Simulation summary

| Compound | Symmetry | System | Method | Remark | Result |
|---|---|---|---|---|---|
| MgTiSiO5 | P1 | bismuth at the magnesium position (site 2 of 2), 1 in 4 | LC-ωPBE | doubtful | computed largest spacing between adjacent energy levels near the Fermi level 6.328 eV |
| zeta′-Au5Sn | - | - | AM05 | - | average DOS within approximately ±0.4 eV of the Fermi level 0.281 states/eV per atom |
| (001) Nb2MoGe6 surface | C222 | 20.1 Å film | HSE | - | computed bandgap 0.00 eV |
| CsCrSe2 | R-3m | phosphorus at the selenium position, 1 in 14 | HSE | doubtful: it includes the strain energy of another functional's geometry | ΔE_sub 2.18 eV |
| Ca3CrN3 | Cmcm | (001) surface, 10.0 Å film | GGA-PBEsol | - | computed bandgap 0.00 eV |
| Cd5ZnS5Se | R3 | Br substituting for S (site 3 of 3), 1 in 10 | rSCAN | doubtful: it includes the strain energy of another functional's geometry | ΔE_sub 1.10 eV |
| W3MoS2Se4Te2 | P3m1 | - | rev-vdW-DF2 | - | computed gap between the highest occupied and lowest unoccupied levels 0.044 eV |
| (001) SrPb2F6 surface | Immm | 6.2 Å film | rev-vdW-DF2 | doubtful: it includes the strain energy of another functional's geometry | surface energy 0.40 J/m2 |
| NbSe2 | P-6m2 | - | SOGGA | - | average DOS within approximately ±0.4 eV of the Fermi level 0.745 states/eV per atom |
| LaTiPt2Zn | I-4m2 | - | MACE-MPA-0 (machine-learned potential) | - | V/N 20.2 Å³/atom |
| Sr3EuMg4Bi8 | Amm2 | - | HSE | - | maximum local spin moment 7.026 Bohr magnetons; mixing enthalpy with respect to I4/mmm EuMgBi2 and I4/mmm SrMgBi2 -0.060 meV atom⁻¹ |
| (11-20) TaNb2C2 surface | R-3m | 9.4 Å film | vdW-DF3-opt1 | - | work function 3.75 eV |
| Nb9Pd25Au2 | Cm | close pair | PET-OMAD-S (machine-learned potential) | - | pair interaction energy (negative = attractive) 0.036 eV |
| (100) La3Cu2Zn7 surface | C2/m | 13.2 Å film | GGA-PBEsol | - | surface energy 1.05 J/m2 |
| PdCuF6 | R-3 | Au substituting for Cu, 1 in 4 | GGA-PBEsol | - | average DOS within approximately ±0.4 eV of the Fermi level 0.370 states/eV per atom; degree of spin polarisation around EF -74.24 %; total spin magnetic moment of the cell 4 Bohr magnetons; maximum local spin moment 0.715 Bohr magnetons |
| Ba2SrIn2As4 | P-1 | neutral barium monovacancy, 36-atom cell, from the pure elements | r2SCAN+SOC | doubtful: it includes the strain energy of another functional's geometry | E_form 4.10 eV |